Crystal; Case; Functional; Remark; Result
uncoated TiC(100) substrate; ordered monolayer of the amine C8H19N (R-NH2 → RNH2*, R = octyl), 4.29 × 10¹⁴ molecules/cm², 2 per cell; BEEF-vdW on rev-vdW-DF2 geometries; not checked against measurements; "energy change per molecule on reaction of the gas with the uncoated surface (negative if energy is released) -0.98 eV; Φ_bare 4.65 eV"
bare (111)-oriented gold surface; ordered monolayer of the phosphonic acid C11H26NO3P (R-PO(OH)2 → RPO3H* + ½ H2, R = 11-aminoundecyl), 3.92 × 10¹⁴ molecules/cm², 2 per cell; r²SCAN+rVV10 on rev-vdW-DF2 geometries; "not checked against measurements; without the herringbone reconstruction"; "energy change per molecule on reaction of the gas with the uncoated surface (negative if energy is released) -1.51 eV; Φ_bare 5.30 eV"
bare NiAl(110); ordered monolayer of the phosphonic acid C10H6F17O3P (R-PO(OH)2 → RPO3H* + ½ H2, R = 1H,1H,2H,2H-perfluorodecyl), 3.46 molecules per nm², 2 per cell; r²SCAN+rVV10 on rev-vdW-DF2 geometries; not checked against measurements; "energy change per molecule on reaction of the gas with the uncoated surface (negative if energy is released) -3.10 eV; Φ_bare 4.87 eV"
bare (111)-oriented nickel surface; ordered monolayer of the carboxylic acid C13H23F3O2 (R-COOH → RCOO* + ½ H2, R = 12,12,12-trifluorododecyl), 4.81 × 10¹⁴ molecules/cm², 1 per cell; optB88-vdW on rev-vdW-DF2 geometries; not checked against measurements; energy change per molecule on reaction of the gas with the uncoated surface (negative if energy is released) -2.33 eV
bare RuAl(110); ordered monolayer of the thiol C6HF5S (R-SH → RS* + ½ H2, R = pentafluorophenyl), 2.66 molecules per nm², 1 per cell; r²SCAN+rVV10 on rev-vdW-DF2 geometries; "not checked against measurements; r2SCAN+rVV10's magnetism here may be an artefact; a packing with broken molecules is lower, so the layer may not last"; energy change per molecule on reaction of the gas with the uncoated surface (negative if energy is released) -2.50 eV
uncoated RuO2(110) substrate; ordered monolayer of the amine C4H11N (R-NH2 → RNH2*, R = butyl), 2.55 × 10¹⁴ molecules/cm², 1 per cell; rev-vdW-DF2; "not checked against measurements; r2SCAN+rVV10's magnetism here may be an artefact; without spin, though the layer may be magnetic"; "energy change per molecule on reaction of the gas with the uncoated surface (negative if energy is released) -2.42 eV; SAM formation energy per area vs the unfunctionalized surface and gas-phase precursor (favorable when negative) -6.2 eV/nm²"
bare (110)-oriented molybdenum surface; ordered monolayer of the thiol C6H6S (R-SH → RS* + ½ H2, R = phenyl), 4.09 × 10¹⁴ molecules/cm², 2 per cell; r²SCAN+rVV10 on rev-vdW-DF2 geometries; "not checked against measurements; a ring has leant over, and binds through its carbons"; energy change per molecule on reaction of the gas with the uncoated surface (negative if energy is released) -3.00 eV
bare (111)-oriented palladium surface; ordered monolayer of the phosphonic acid C12H27O3P (R-PO(OH)2 → RPO3H* + ½ H2, R = dodecyl), 3.81 × 10¹⁴ molecules/cm², 1 per cell; rev-vdW-DF2; "not checked against measurements; r2SCAN+rVV10's magnetism here may be an artefact"; "energy change per molecule on reaction of the gas with the uncoated surface (negative if energy is released) -1.97 eV; SAM formation energy per area vs the unfunctionalized surface and gas-phase precursor (favorable when negative) -7.5 eV/nm²; Φ_bare 5.60 eV"
bare (111)-oriented silver surface; ordered monolayer of the thiol C11H22S (R-SH → RS* + ½ H2, R = undec-10-enyl), 4.63 × 10¹⁴ molecules/cm², 1 per cell; r²SCAN+rVV10 on rev-vdW-DF2 geometries; "not checked against measurements; without the metal adatoms that real thiolates bind"; energy change per molecule on reaction of the gas with the uncoated surface (negative if energy is released) -1.70 eV
bare rutile SnO2(110); ordered monolayer of the carboxylic acid C12H24O2 (R-COOH → RCOO* + H*, R = undecyl, H* on a surface anion), 3.11 molecules per nm², 2 per cell; r²SCAN+rVV10 on rev-vdW-DF2 geometries; "not checked against measurements; sensitive to the slab's thickness"; energy change per molecule on reaction of the gas with the uncoated surface (negative if energy is released) -3.42 eV
bare Ta(110); ordered monolayer of the alkyne C12H5F17 (R-C≡CH → RCC* + ½ H2, R = 1H,1H,2H,2H-perfluorodecyl), 2.61 molecules per nm², 1 per cell; BEEF-vdW on rev-vdW-DF2 geometries; not checked against measurements; "energy change per molecule on reaction of the gas with the uncoated surface (negative if energy is released) -4.31 eV; Φ_bare 5.01 eV"
H-terminated Si(110) (one H per surface Si atom); ordered monolayer of the alkene C6H12 (Si-H* + R-CH=CH2 → Si-CH2CH2R*, R = butyl), 4.79 × 10¹⁴ molecules/cm², 2 per cell; rev-vdW-DF2; not checked against measurements; "energy change per molecule on reaction of the gas with the uncoated surface (negative if energy is released) -1.66 eV; SAM formation energy per area vs the unfunctionalized surface and gas-phase precursor (favorable when negative) -7.9 eV/nm²"
bare WC(0001), ending in W; ordered monolayer of the amine C12H27N (R-NH2 → RNH2*, R = dodecyl), 3.9 × 10¹⁴ molecules/cm², 2 per cell; BEEF-vdW on rev-vdW-DF2 geometries; not checked against measurements; "energy change per molecule on reaction of the gas with the uncoated surface (negative if energy is released) -1.49 eV; Φ_bare 5.11 eV"
uncoated AlN(10-10) substrate; ordered monolayer of the thiol C12H23F3S (R-SH → RS* + H*, R = 12,12,12-trifluorododecyl, H* on a surface anion), 4.32 × 10¹⁴ molecules/cm², 2 per cell; r²SCAN+rVV10 on rev-vdW-DF2 geometries; not checked against measurements; energy change per molecule on reaction of the gas with the uncoated surface (negative if energy is released) -4.12 eV
uncoated GaN(10-10) substrate; ordered monolayer of the phosphonic acid C12H11O3P (R-PO(OH)2 → RPO3H* + H*, R = biphenyl-4-yl, H* on a surface anion), 3.04 × 10¹⁴ molecules/cm², 1 per cell; rev-vdW-DF2; "not checked against measurements; protons moved, so the layer isn't quite the equation's product"; "energy change per molecule on reaction of the gas with the uncoated surface (negative if energy is released) -5.70 eV; SAM formation energy per area vs the unfunctionalized surface and gas-phase precursor (favorable when negative) -17.3 eV/nm²"
bare W(110); ordered monolayer of C6H6O (R-OH → RO* + ½ H2, R = phenyl), 4.72 molecules per nm², 2 per cell; BEEF-vdW on rev-vdW-DF2 geometries; "not checked against measurements; a ring has leant over, and binds through its carbons"; energy change per molecule on reaction of the gas with the uncoated surface (negative if energy is released) -1.38 eV